Computed values

- C10H14N4O3 [P-1]: PBEsol+D3(BJ) (remark: doubtful) harmonic average of the effective mass of holes over crystal directions 7.404 m₀
- Mg<sub>3</sub>S<sub>5</sub>SeZn<sub>3</sub> [P1], [100] axis strained uniaxially by -2.4%: r2SCAN meta-GGA conduction-band effective mass 0.23 m₀